Formula & Symmetry & Case & experiment & Theory & Calculated E$_{gap}$ [eV] \\
\hline
ZrNb$_{2}$C$_{3}$ & P-3m1, #164 & - & - & DFT-LDA & 0.00 \\
B$_{2}$NP & P3m1, #156 & +2% biaxial strain in the (11-20) plane & - & GW (G₀W₀@PBE) & 1.17 \\
Pt4TiSi3 & Pm & - & - & revTPSS & 0.00 \\
Ge$_{3}$Si & P3m1, #156 & -4.5% biaxial strain in the (0001) plane & - & GFN1-xTB (tight binding) & 0.00 \\
YCo4Si & P-6m2 & - & - & r²SCAN & 0.00 \\
CuAu-ordered Ga$_{2}$AsP & - & - & GaP0.5As0.5 (alloy, F-43m): band gap = 2.05 eV & PBE0 & 2.37 \\
monoclinic CeCu₃GaAl & P2/m & -1.2% (010) biaxial strain & - & DFT-LDA & 0.00 \\
YAlO3 & R-3c & - & - & DFT-LDA & 4.96 \\